DFT results

Within r²SCAN, SrIrN (P42/mmc) is found to have an interband contribution to ε2 at 0.5 eV of 18, an interband contribution to ε2 at 0.75 eV of 12, an interband contribution to ε2 at 1 eV of 14, an interband contribution to ε2 at 1.25 eV of 11, an interband contribution to ε2 at 1.5 eV of 8.6 and an interband contribution to ε2 at 2 eV of 3.7.
rhombohedral YSc2Au4In (R-3m, #166) was studied in r²SCAN, where its mean atomic volume equals 20.5 Å³/atom.